DFT results

[RPBE] supported Bi_2 cluster on bare RuAl(110), prior to any reaction with the substrate (remark: the same calculation in r2SCAN+rVV10 missed its lab check): energy change on going from the flat-lying to the heaped or upright form = 2.78 eV